tetragonal AgZnGa2 [P4/mmm] was studied in r²SCAN, where its wavelength (dip in reflectance) equals 620 nm and its reflectance (dip in reflectance) equals 76 %.

Within r²SCAN+U+rVV10, VSe2F5 [P-1] is found to have a mean Bader charge (V) of 2.44 e, a mean Bader charge (Se) of 0.43 e and a mean Bader charge (F) of -0.66 e.